When diamond:In (Fd-3m host, 3.12% In occupancy of the C sites, 5.5×10²¹ dopants per cm³) (without spin-orbit coupling, periodic arrangement of neutral dopant atoms, undoped bulk r2SCAN cell dimensions) is calculated with HSE06 on r2SCAN geometries (remark: not checked against measurements; its carriers are neither clearly free nor bound; the valence band edge is ill-defined), the calculated mean energy of the In p level in the gap (above the valence band edge) is 0.65 eV, the calculated bottom of the In p level in the gap (above the valence band edge) is 0.52 eV, the calculated top of the In p level in the gap (above the valence band edge) is 0.71 eV, the filling of the In p level in the gap is 100 % and the share on In of the In p level in the gap is 27 %.